Simulation summary

crystal & system & functional & remark & result \\
\hline
initially bare α-quartz SiO2(0001), closed by siloxane bridges, then modified (added HCl: 7.0 per nm²) & recoil ejection of H from the surface, kick along the outward normal to the H atom and not to its ligands, which has 1 H-Cl bond to the surface or its ligands and lies 0.05 Å below the highest atom, 1.44 nm² cell at 0 K & DFT (r2SCAN) & not checked against measurements & frozen-atom removal energy (to take neutral H far away with every atom frozen) 4.56 eV \\
hydroxylated (001) surface of monoclinic HfO$_{2}$ with 7.6 bridging OH groups per nm² & surface Hf atom (bonded to 6 O, and to F of the adsorbate; 1.2 Å below the adsorbate-free surface's top heavy atom) beside intact adsorbed hexafluoroacetylacetone (enol), coverage 0.95 per nm² & r2SCAN+rVV10 & at best metastable, as a reacted form is lower & shortest bond length Hf-O 2.04 Å; longest bond length Hf-O 2.20 Å; bond length Hf-F (to the adsorbate) 2.47 Å \\